First-principles data

PbMg4Se5 (Imm2) by DD-PBE0 => theoretical largest gap near EF 2.594 eV, theoretical electronic gap between occupied and empty levels 2.594 eV
Hg5CrO6 (C2/c) by DD-RSH-CAM => theoretical largest gap near EF 2.209 eV, theoretical electronic gap between occupied and empty levels 2.209 eV
IrY2Si (Amm2), (0 1 0) facet, t_film = 4.1 Å by DFT-PBEsol => DOS within ~0.2 eV of EF 1.055 states/eV per atom
NbMg2As3 (Cmc21) by DFT-r2SCAN => atomic volume 23.7 Å3/atom
germanium monoxide (GeO), Ge-site Al (Al_Ge) in a sheet, x_Al = 25% by SCAN+rVV10 (remark: doubtful) => E_vac − E_CBM 3.12 eV
AuKRbSb (P21/m), neutral K vacancy (V_K), supercell of 32 atoms by DFT-r2SCAN => avg. 1NN radial relaxation around the defect (+ outward, − inward) -0.034 angstrom, max. displacement of host atoms 0.718 angstrom
AgPd14Nb (P4/mmm), neutral Nb-on-Pd antisite (Nb_Pd) (site 5 of 5), supercell size: 32 atoms, reference: pure elements by r2SCAN+SOC => ΔEf -1.59 eV
ordered K0.6Na0.4I (Immm), (0 1 0) facet, t_film = 10.3 Å by DFT-PBEsol => E_vac − E_CBM 1.87 eV
calcium zinc oxysulfide (CaZnOS) (P63mc), (11-20) facet, t_film = 3.7 Å by DFT (LDA) => ionization potential (IP) 5.72 eV
Rb4CuSi2O7 (P-1), S substituting for O (site 3 of 4), 1 in 14 by TASK => total spin magnetic moment of the cell 1.993 μB, largest atomic spin magnetic moment 0.583 μB
Pd2LaCaAs2 (P-3m1), (11-20) facet, t_film = 4.3 Å by DFT-PBEsol => surface energy per unit area 1.24 J/m²
KH3Cu2P2O8F2 (C2/m), neutral native F interstitial (F_i), supercell size: 36 atoms, reference: pure elements by SevenNet-0 (machine-learned potential) => ΔEf -0.94 eV
Ga6Pd4Ca (P-6m2), Ga-site Al (Al_Ga) (11-fold site), x_Al = 5.56% by MS1 => DOS within ~0.4 eV of EF 0.345 states/eV per atom
Y8As4P3S (R-3m), neutral Y vacancy (V_Y) (next to 3 As, 2 P and 1 S), supercell of 32 atoms by DFT-r2SCAN => avg. 1NN radial relaxation around the defect (+ outward, − inward) 0.041 angstrom, max. displacement of host atoms 0.097 angstrom
AuPtSr2N (P4/mmm), neutral Au vacancy (V_Au), supercell size: 30 atoms, reference: pure elements by PET-OMat-S (machine-learned potential) => ΔEf 1.25 eV
VY3O7 (C2221), neutral Y vacancy (Vac_Y) (6-fold site), supercell of 44 atoms by DFT-HSE06 => avg. 1NN radial relaxation around the defect (+ outward, − inward) 0.292 angstrom, max. displacement of host atoms 0.567 angstrom
SrAg2SeTe (P3m1), (11-20) surface, 9.0 Å film by MACE-MPA-0 (machine-learned potential) => surface energy per unit area 0.35 J/m²
Pb2Sn3HgS6 (P1), neutral S-on-Sn antisite (site 1 of 3), 36-atom cell by DFT-PBEsol => avg. 1NN radial relaxation around the defect (+ outward, − inward) 0.238 angstrom, max. displacement of host atoms 0.679 angstrom
Ta6Co7 (R-3m), (10-11) surface, 8.2 Å film by DFT-HSE06 => DOS within ~0.2 eV of EF 0.663 states/eV per atom
ordered In0.6Ga0.4Te (I4/mmm), (1 0 0) facet, t_film = 8.6 Å by DFT-HSE06 (remark: doubtful) => DOS within ~0.2 eV of EF 0.257 states/eV per atom
TaZr2Se6 (R-3), 2D form, 1-layer by r2SCAN+D3(BJ) => E_form -1.23 eV atom⁻¹
In2Hf4BN (P-3m1), (10-10) facet, t_film = 14.4 Å by DFT-HSE06 => E_vac − EF 3.72 eV
Sc3YSb3Te (Amm2) by DFT-HSE06 => DOS within ~0.4 eV of EF 0.252 states/eV per atom
Ge9C (Cm) by GFN1-xTB (tight binding) => DOS within ~0.4 eV of EF 0.066 states/eV per atom
ZrSeTe (P21/m) by optB88-vdW => DOS within ~0.2 eV of EF 0.150 states/eV per atom
SnAu2Mg4 (R-3m) by DFT-PBEsol => DOS within ~0.2 eV of EF 0.336 states/eV per atom, G_VRH 16.31 GPa, polycrystalline Young's modulus (Hill) 44.90 GPa, elastic stiffness c11 97.70 GPa, elastic stiffness c12 59.39 GPa, elastic stiffness c13 41.37 GPa
Mg4Ca3 (P63/m), (0001) facet, t_film = 5.4 Å by DFT-PBEsol => E_vac − EF 3.19 eV
Bi3InS6 (Cmc21), P substituting for S (site 1 of 4), 1 in 24 by DFT-r2SCAN => total spin magnetic moment of the cell 1 μB, largest atomic spin magnetic moment 0.416 μB
Zr6NO2 (Pnnm), (0 0 1) facet, t_film = 14.6 Å by DFT-r2SCAN => DOS within ~0.2 eV of EF 0.577 states/eV per atom
CoNdGe2 (Cmcm) by mBEEF => net magnetic moment μ 0.83 μ_B/atom
Zr3Se4Te2, neutral Se vacancy (V_Se) (site 2 of 2) in a sheet, supercell size: 27 atoms, reference: pure elements by r2SCAN+D3(BJ)-ATM+SOC (remark: doubtful: it includes the strain energy of another functional's geometry) => ΔEf 3.37 eV
AlIn2Sb3 (Pmmn), (1 0 0) facet, t_film = 5.0 Å by DFT-HSE06 (remark: doubtful: it includes the strain energy of another functional's geometry) => surface energy per unit area 0.26 J/m²